Calculated properties

| Formula | Space group | Theory | Remark | Alloy formation enthalpy from the R-3m parent compounds Sn3PtS8 and Sn3PtSe8 [meV per atom] |
|---|---|---|---|---|
| Sn3PtSe4S4 | C2/m, No. 12 | r2SCAN meta-GGA | doubtful: it includes the strain energy of another functional's geometry | 10.19 |